formula  space group  method  calculated Eg (direct) [eV]
monoclinic GaAl₃PAs₃  Cm, monoclinic  HSE12s  2.465